Simulation summary

Compound  System  Method  Remark  Luminescence band width at 0 K for capture of a hole by the defect with charge -1 [eV]
monoclinic hafnium oxide  Cu-Sc pair (Cu_i–Sc_Hf), net magnetization 0 μB (q = 0), 1 μB (q = -1), metastable geometry for q = 0  HSE06  one charge is never the lowest (negative U); the host also self-traps holes; such values missed their lab check  0.54